Computed values

Crystal; Symmetry; Case; Functional; VBM depth below vacuum [eV]
monoclinic CaCdBr4; P2/m; nanosheet, layer count 1; r²SCAN+D3(BJ)-ATM; 7.76
trigonal GaAl2As2P (11-20) surface; P3m1; 5.9 Å thick film; r2SCAN meta-GGA; 5.62